## orthorhombic NdSmO$_{2}$Br$_{2}$ (Pmma)
r2SCANh results
volume: 21.9 Å³ per atom

## orthorhombic potassium magnesium oxide (K$_{2}$MgO$_{2}$) (Ibam)
r2SCAN meta-GGA results
volume: 16.8 Å³ per atom

## tetragonal LiMgSn$_{2}$Ta$_{3}$WO$_{16}$ (P-42$_{1}$m)
r2SCAN meta-GGA results
volume: 11.5 Å³ per atom

## rhombohedral tantalum niobium carbide (TaNbC$_{2}$) (R-3m)
RPA on RPBE's orbitals, for r2SCAN's lowest face results
surface energy by the RPA: 1.98 J/m²